Calculated properties

[WC] Ca2MnO4 (I4/mmm) (remark: not the ground state): magnetic moment per atom = 0.43 μB/atom
[PBEsol+SOC] EuAgTeF (P4/nmm, no. 129): magnetic moment per atom = 1.74 μB/atom
[DFT (r2SCAN)] U₂N₂Te (P-3m1, no. 164): magnetic moment per atom = 0.80 μB/atom
[hybrid DFT (HSE06)] Ba₃SrFe₂S₉ (P3m1, no. 156) (remark: not the ground state): magnetic moment per atom = 0.04 μB/atom
[DFT (r2SCAN)] Na₂MoF₆ (P-31m, no. 162), -0.75% biaxial strain in the (10-10) plane: magnetic moment per atom = 0.22 μB/atom
[WC] Co (Fm-3m): magnetic moment per atom = 1.61 μB/atom; vs experiment: saturation moment per atom 1.8 μB (fcc)
[hybrid DFT (HSE06)] MnPdP (P-62m), spins up-up-down: magnetic moment per atom = 0.38 μB/atom
[DFT-PBEsol] Zn₂VSe₄ (I-4, no. 82), -1.2% biaxial strain in the (001) plane: magnetic moment per atom = 0.14 μB/atom
[DFT (r2SCAN)] HfZrMoO₆ (Cm, no. 8): magnetic moment per atom = 0.22 μB/atom
[DFT-PBEsol] Ti₂Co₃Ni₂Al₃ (P4mm, no. 99): magnetic moment per atom = 0.04 μB/atom
[HSEsol] Co₃NiAl₂ (Cm, no. 8): magnetic moment per atom = 0.97 μB/atom
[DFT-PBEsol] Mo₃Fe₂ (P4/mmm, no. 123): magnetic moment per atom = 0.76 μB/atom
[SCAN+rVV10] Ru₃Si (Fm-3m, no. 225): magnetic moment per atom = 0.67 μB/atom
[hybrid DFT (HSE06)] ordered GdNi₄Si₀.₅Ge₀.₅ (Immm, no. 71): magnetic moment per atom = 1.06 μB/atom
[DFT-PBEsol] manganese distannide (I4/mcm, no. 140), +1.6% uniaxial strain along [001]: magnetic moment per atom = 0.69 μB/atom
[r2SCAN+rVV10] Fe₂Pt₃Pd₇ (C2/m, no. 12): magnetic moment per atom = 0.82 μB/atom
[DFT (r2SCAN)] Ni2Cu3 (Immm), +2% biaxial strain in the (100) plane, other dimensions held: magnetic moment per atom = 0.19 μB/atom
[DFT (r2SCAN)] Ni2SiO4 (Fd-3m), at 5 GPa: magnetic moment per atom = 0.57 μB/atom
[HSE12] BaFePtP₂ (F222, no. 22), -1.5% uniaxial strain along [110]: magnetic moment per atom = 0.00 μB/atom
[hybrid DFT (HSE06)] SFMO (I4/m, no. 87) (remark: doubtful): magnetic moment per atom = 0.40 μB/atom; vs experiment: saturation moment per atom 0.3 μB (double perovskite, approximate, low temperature)
[hybrid DFT (HSE06)] PrBiSe₃ (Cmcm, no. 63): magnetic moment per atom = 0.40 μB/atom
[hybrid DFT (HSE06)] VMnAl₂ (P4/mmm, no. 123), +3% biaxial strain in the (001) plane: magnetic moment per atom = 0.93 μB/atom
[DFT-PBEsol] Sc₃CrHf₃N₈ (R-3m, no. 166): magnetic moment per atom = 0.15 μB/atom
[HISS] half-Heusler NdNiBi: magnetic moment per atom = 1.06 μB/atom
[DFT (LDA)] MgVI4 (P2/m): magnetic moment per atom = 0.50 μB/atom
[DFT-PBEsol] Mn2PdNiSb2 (R3m), +2% biaxial strain in the (0001) plane: magnetic moment per atom = 1.34 μB/atom
[DFT (r2SCAN)] Ba₂RuFeO₆ (P4/mmm, no. 123), P4/mmm order with 33% unlike pairs: magnetic moment per atom = 0.74 μB/atom
[DFT (LDA)] FeNi₆Ge (P4/mmm, no. 123), +1.6% uniaxial strain along [001]: magnetic moment per atom = 0.63 μB/atom
[DFT (r2SCAN)] Ni₃AuC (Pm-3m, no. 221): magnetic moment per atom = 0.19 μB/atom
[rev-vdW-DF2] VSeS (Pm, no. 6), spins alternating (001) planes: magnetic moment per atom = 0.11 μB/atom
[WC] LuNi₅ (P6/mmm, no. 191): magnetic moment per atom = 0.18 μB/atom
[BEEF-vdW] IrIn2BiO8 (Cmmm), -1.6% biaxial strain in the (001) plane: magnetic moment per atom = 0.15 μB/atom